Calculated properties

CaPdAs in P-6m2; DFT (LDA) (remark: doubtful: it includes the strain energy of another functional's geometry); formation energy: -0.99 eV per atom
SbNS2Cl6 in Immm, at 2 GPa; HSE06+D3 (remark: without LO-TO splitting); highest zone-center phonon frequency: 1589 cm⁻¹